Calculated properties

clean Ru(0001), (ethylcyclopentadienyl)(pyrrolyl)ruthenium adsorbed on a full inhibitor layer of aniline (bound by aniline → C6H6N* + ½ H2; 1.9 per nm²), 1.57 nm² supercell
functional: r2SCAN+rVV10
remark: the inhibitors move aside, over an unknown barrier
shortest distance from the molecule's Ru to the surface's Ru: 2.73 Å
shortest distance from the molecule's Ru to an inhibitor's N: 2.07 Å
height of the precursor's Ru above the undisturbed layer's top heavy atom: 0.2 Å
net Bader charge of the adsorbed molecule: -0.09 e